With rev-vdW-DF2, we obtain for Nb on Pt's site in free-standing monolayer 1T-PtS2 (remark: a lower bound, as the guest's own compounds aren't counted; not checked against measurements) a formation energy of the neutral defect, Pt-rich, relative to body-centred cubic Nb of -1.01 eV and a formation energy of the neutral defect, S-rich, relative to body-centred cubic Nb of -2.00 eV. Calculations on Ta_S defect in a free-standing 2H-MoS2 monolayer with HSE06 hybrid DFT (remark: not checked against measurements) yield an E_f(q = 0) relative to bcc Ta and α-S of 4.77 eV.